Hg2CaGe (#225) by vdW-DF-C09 → volume 21.8 Å³ per atom